Computed values

Cu$_{3}$Pd$_{3}$Zn$_{2}$ [Pmmm, no. 47]; r2SCAN; Pd 4d PDOS per atom integrated over occupied states: 9.5; normalized first moment of the occupied Pd 4d projected density of states about E$_{F}$: -3.02 eV; Cu 3d PDOS per atom integrated over occupied states: 9.8; normalized first moment of the occupied Cu 3d projected density of states about E$_{F}$: -2.60 eV; Zn 3d PDOS per atom integrated over occupied states: 10; normalized first moment of the occupied Zn 3d projected density of states about E$_{F}$: -7.29 eV
LaAu3Sb2 [P-1]; r2SCAN; La 5d PDOS per atom integrated over occupied states: 2.1; normalized first moment of the occupied La 5d projected density of states about E$_{F}$: -3.33 eV; La 4f PDOS per atom integrated over occupied states: 0.2; normalized first moment of the occupied La 4f projected density of states about E$_{F}$: -2.18 eV; Au 5d PDOS per atom integrated over occupied states: 9.7; normalized first moment of the occupied Au 5d projected density of states about E$_{F}$: -4.97 eV
LaRh6P4 [P-6m2]; r2SCAN; P 3p PDOS per atom integrated over occupied states: 3.4; normalized first moment of the occupied P 3p projected density of states about E$_{F}$: -5.40 eV
La$_{2}$MgMnO$_{6}$ [R-3, no. 148]; r²SCAN+U; O 2p PDOS per atom integrated over occupied states: 5.0; DOS-weighted average of E − E$_{VBM}$ over occupied O 2p states: -1.96 eV